Computed values

When the (101̄) surface plane of PtAu(SO₄)₂ (space group C2/m, no. 12) (terminated by O over 3 O, from the bulk band edges) is calculated with HSE06, the electron affinity is 6.1 eV.
When a niobium dopant on a zirconium site (Nb_Zr) in Zr₃GeO₈ (space group I4̄2m, no. 121) (site 2a: 0 0 0) is calculated with HSE06, the emission width at 300 K (hole capture at charge 0) is 0.63 eV.